| Compound | Symmetry | Method | Result |
|---|---|---|---|
| Br6SrTh | #148 | PET-MAD-S 1.6 (machine-learned potential) | elastic constant C44 12.46 GPa; Poisson's ratio (Hill average) 0.215; longitudinal speed of sound in a polycrystal 2.275 km/s; transverse speed of sound in a polycrystal 1.371 km/s; elastic Debye temperature 134.3 K |
| Ag2SrY | #225 | DFT (LDA) | elastic constant C44 26.31 GPa; Poisson's ratio (Hill average) 0.329; longitudinal speed of sound in a polycrystal 3.659 km/s; transverse speed of sound in a polycrystal 1.848 km/s; elastic Debye temperature 213.6 K |
| SbRuF6 | R-3 | PET-OMat-S (machine-learned potential) | elastic constant C44 28.14 GPa; Poisson's ratio (Hill average) 0.154; longitudinal speed of sound in a polycrystal 2.941 km/s; transverse speed of sound in a polycrystal 1.881 km/s; elastic Debye temperature 243.3 K |
| Ba3La | #225 | AM05 | elastic constant C44 14.15 GPa; Poisson's ratio (Hill average) 0.186; longitudinal speed of sound in a polycrystal 2.369 km/s; transverse speed of sound in a polycrystal 1.471 km/s; elastic Debye temperature 129.8 K |
| Zr3Ti3Ge2Sb | P-62m | MACE-MPA-0 (machine-learned potential) | elastic constant C44 95.68 GPa; Poisson's ratio (Hill average) 0.280; longitudinal speed of sound in a polycrystal 5.895 km/s; transverse speed of sound in a polycrystal 3.261 km/s; elastic Debye temperature 406.7 K |
| Ni2Si2Ti | #127 | PET-OMat-S (machine-learned potential) | elastic constant C44 38.94 GPa; Poisson's ratio (Hill average) 0.334; longitudinal speed of sound in a polycrystal 6.533 km/s; transverse speed of sound in a polycrystal 3.265 km/s; elastic Debye temperature 472.2 K |
| GaBNSb | P3m1 | PET-OMat-S (machine-learned potential) | elastic constant C44 39.01 GPa; Poisson's ratio (Hill average) 0.250; longitudinal speed of sound in a polycrystal 5.449 km/s; transverse speed of sound in a polycrystal 3.148 km/s; elastic Debye temperature 416.8 K |
| Co2GeLi | #225 | DFT-PBEsol | elastic constant C44 129.4 GPa; Poisson's ratio (Hill average) 0.248; longitudinal speed of sound in a polycrystal 6.363 km/s; transverse speed of sound in a polycrystal 3.683 km/s; elastic Debye temperature 554.8 K |
| Ga6SSe5 | #156 | PET-OMAD-S+D3(BJ) (machine-learned potential) | elastic constant C44 14.73 GPa; Poisson's ratio (Hill average) 0.251 |
| YScInN3 | P3m1 | PET-OMAD-S (machine-learned potential) | elastic constant C44 80.40 GPa; Poisson's ratio (Hill average) 0.266; longitudinal speed of sound in a polycrystal 6.947 km/s; transverse speed of sound in a polycrystal 3.924 km/s; elastic Debye temperature 558.0 K |
| CsNa2P | #160 | DFT-PBEsol | elastic constant C44 2.42 GPa; Poisson's ratio (Hill average) 0.284 |
| CaCu2GaGe | #107 | PET-OMat-S (machine-learned potential) | elastic constant C44 19.96 GPa; Poisson's ratio (Hill average) 0.348; longitudinal speed of sound in a polycrystal 4.278 km/s; transverse speed of sound in a polycrystal 2.064 km/s; elastic Debye temperature 263.9 K |
| CCaCsFO3 | #187 | SevenNet-0 (machine-learned potential) | elastic constant C44 17.13 GPa; Poisson's ratio (Hill average) 0.333; longitudinal speed of sound in a polycrystal 4.438 km/s; transverse speed of sound in a polycrystal 2.221 km/s; elastic Debye temperature 289.6 K |
| Mg5SSe4 | #160 | PET-OMat-S (machine-learned potential) | elastic constant C44 13.61 GPa; Poisson's ratio (Hill average) 0.346; longitudinal speed of sound in a polycrystal 4.755 km/s; transverse speed of sound in a polycrystal 2.307 km/s; elastic Debye temperature 260.0 K |
| Pt2Ta5Zr | #115 | EAM (force field) | elastic constant C44 33.58 GPa; Poisson's ratio (Hill average) 0.366; longitudinal speed of sound in a polycrystal 3.956 km/s; transverse speed of sound in a polycrystal 1.819 km/s; elastic Debye temperature 230.2 K |
| AgGa3Y4 | #123 | PET-OMat-S (machine-learned potential) | elastic constant C44 47.66 GPa; Poisson's ratio (Hill average) 0.315; longitudinal speed of sound in a polycrystal 4.066 km/s; transverse speed of sound in a polycrystal 2.113 km/s; elastic Debye temperature 246.5 K |